{"formula": "PdZnP4", "sg": "#7", "xc": "DFT (PBEsol)", "V/N [Å^3/atom]": 16.7}